According to PBEsol, the (11-20) SnSi2Ge3 surface (space group #156) (H-terminated 8.1 Å slab) has a distance between the film's outermost nuclei other than H of 6.447 Å and a shortest distance between two atoms other than H of 2.385 Å.
According to r²SCAN+D3(BJ), a sheet of 1T-TiSe2 (space group P-3m1) (4 layers) has a cleavage energy of 0.4 J/m2.